First-principles data

crystal & symmetry & system & theory & result \\
\hline
HfTe2 & - & sheet & DFT-PBEsol & average DOS within approximately ±0.2 eV of the Fermi level 0.292 states/eV per atom; in-plane ⟨Y_2D⟩ 47.75 N/m \\
HgSnSe3 & #156 & +3.6% uniaxial strain along [11-20], other dimensions held & PBEsol+D3(BJ) & average DOS within approximately ±0.2 eV of the Fermi level 0.492 states/eV per atom \\
NbWTe4 & #187 & +3.6% uniaxial strain along [1-100] & LAK & average DOS within approximately ±0.2 eV of the Fermi level 0.506 states/eV per atom \\
Mn3CuZn4 & #65 & - & DFT-PBEsol & average DOS within approximately ±0.2 eV of the Fermi level 0.657 states/eV per atom; spin polarization ratio near the Fermi energy -50.73 %; maximum atom-resolved spin moment 2.808 Bohr magnetons \\